First-principles data

According to r²SCAN on r²SCAN+rVV10 geometries, an O atom (bonded to Ru; one of 2 alike) of intact adsorbed RuO4 on hydroxylated (-111) face of monoclinic-phase HfO₂ bearing 2.3 terminal and 2.3 bridging OH groups per square nanometer (θ = 0.76 nm⁻²) (remark: less sure, as electrons probably drifted into a level that the hole pulls down) has a net Bader charge of the core-ionized oxygen atom, core-hole charge included of -0.40 e and a Bader electron gain ΔN of the adsorbate in response to core ionization (overestimates the transferred charge) of 0.57.

According to r²SCAN on r²SCAN+rVV10 geometries, a surface O atom (bonded to Si; accepting an H bond from N, accepting 2 H bonds from O; 0.1 Å below the adsorbate-free surface's top heavy atom) beside reacted Ta(NtBu)(NMe2)3 (turned into C10H29N4Ta (with H2 from the slab, on O)) on silanol-terminated SiO₂ (α-cristobalite, (101) face) with 4.9 single ≡Si–OH sites per nm² (θ = 0.61 nm⁻²) (remark: other products may be lower) has an initial-state Bader charge of O (no core hole) of -1.54 e and a net Bader charge of the core-ionized oxygen atom, core-hole charge included of -0.86 e.

According to r²SCAN on r²SCAN+rVV10 geometries, a surface O atom (bonded to 3 Al, and to Zr of the adsorbate; 0.1 Å below the adsorbate-free surface's top heavy atom; O-Al 1.79 to 2.00 Å, O-adsorbate Zr 2.31 Å) beside intact adsorbed ZrCl4 on bare (0001) surface of α-Al₂O₃ (θ = 0.73 nm⁻²) has an initial-state Bader charge of O (no core hole) of -1.61 e and a net Bader charge of the core-ionized oxygen atom, core-hole charge included of -0.94 e.

At the r2SCAN meta-GGA level, scandium at the gallium position in InGaZnO₄ [P2/m] (Ga and Zn ordered in rows, charge 0, atom: O with 1 Ga at 1.87 Å, 2 Zn at 1.97 to 2.33 Å and 1 Sc at 2.01 Å, 2.0 Å from the defect) shows a ground-state partial charge on oxygen from Bader analysis of -1.32 e and a shift in the QTAIM atomic charge of O from its value in the defect-free crystal of -0.02 e.

According to r²SCAN on r²SCAN+rVV10 geometries, an O atom (bonded to C; O-C 1.15 Å; one of 2 alike) of intact adsorbed Co(CO)3(NO) on Si(100)-p(2×2) (clean, buckled dimers) (θ = 0.85 nm⁻²) has an initial-state Bader charge of O (no core hole) of -1.14 e and a spread of initial-state O 1s binding-energy shifts over like sites (maximum minus minimum) of 0.38 eV.